Calculated properties

Q: What does r2SCAN on r2SCAN+rVV10 geometries give for a T-phase (P42/nmc) Hf0.5Zr0.5O2 (101) film with 6 layers of metal ions and vacuum on both sides (indexed on a 3.6 × 3.6 × 5.2 Å cell, Hf and Zr in alternate planes, 1×2 cell, bare, doped with 1 Si for Hf per 90 Å² cell, dopants in the second cation layer at the face with the lower vacuum level before doping) (remark: not checked against measurements)?
A: The ΔE_sol (reactant α-cristobalite, product m-HfO2) is 0.605 eV per Si and the change in vacuum level difference upon doping (initially higher-E_vac face minus initially lower-E_vac face) is 0.19 eV.

Q: What does LDA on r2SCAN+rVV10 geometries give for a T-phase (P42/nmc) HfO2 (101) film with 6 layers of metal ions and vacuum on both sides (indexed on a 3.6 × 3.6 × 5.2 Å cell, with 2 H2O taken up on each face, doped with 1 Si for Hf per 45 Å² cell, dopants in the outermost cation layer at the face with the lower vacuum level before doping) (remark: not checked against measurements; includes the doped film's leaving its phase)?
A: The ΔE_sol (reactant α-cristobalite, product m-HfO2) is 0.274 eV per Si.

Task: estimate the r2SCAN+rVV10 result for an unsupported (110) slab of rutile GeO2 (space group P42/mnm) containing 6 cation layers (2×1 cell with bare faces: 1 Si substituted for Ge, 36 Å² cell, dopant layer = 2nd cation layer from the surface) (remark: not checked against measurements).
Answer: solution energy (taking up α-cristobalite and giving off rutile GeO2) 0.484 eV per Si and change in the vacuum level difference across the slab relative to the undoped slab (surface closer to the dopants minus surface farther away) 0.06 eV